DFT results

[RPBE] diffusion of Zr along the fcc Cu Σ5 (210)[001] symmetric tilt GB (remark: the same calculation in r2SCAN missed its lab check; may depend on the cell's width): migration energy of the substitutional zirconium–copper vacancy complex along [1-20] = 1.75 eV, diffusion barrier of the Zr interstitial or interstitialcy along [001] = 1.30 eV